1. clean Mo(110), surface Mo atom (bonded to 10 Mo, and to F of the adsorbate; level with the adsorbate-free surface's top heavy atom; one of 2 alike) beside reacted HF (split into F (on Mo) and H (on Mo)), surface coverage 0.89 nm⁻²: r2SCAN ΔSCF on r2SCAN+rVV10 geometries (remark: its lab check passed, but had no case like this; other products may be lower) Mo 3d5/2 XPS peak position on a Fermi-referenced binding-energy scale calibrated with one measured line 227.80 eV, Mo 3d5/2 binding energy shift relative to the substrate peak -0.10 eV, initial-state contribution to the Mo 3d5/2 core-level shift relative to the substrate peak 0.10 eV, ΔBE_final(Mo 3d5/2) vs. substrate peak -0.20 eV